* Sr4Ni4Sn2Si5Ge (Cm): GGA-PBEsol density of electronic states g(E) within roughly 0.4 eV on either side of the Fermi level 0.455 states/eV per atom, ΔE_mix vs. Cm Sr2Ni2SnSi3 and Cm Sr2Ni2SnGe3 -4.085 meV/atom
* Sc3Cu4Si4 (C2/m), neutral Cu-site vacancy, 33-atom cell: LDA density of electronic states g(E) within roughly 0.4 eV on either side of the Fermi level 0.324 states/eV per atom
* Mg2LaSi2 (I4/mmm), substitutional As on the Si site, 6.25% As: HSE density of electronic states g(E) within roughly 0.4 eV on either side of the Fermi level 0.340 states/eV per atom
* GaAl6P3As4 (C2/m), substitutional Be on the Al site (next to 5 As and 1 P), 1 in 18: HSE density of electronic states g(E) within roughly 0.4 eV on either side of the Fermi level 0.309 states/eV per atom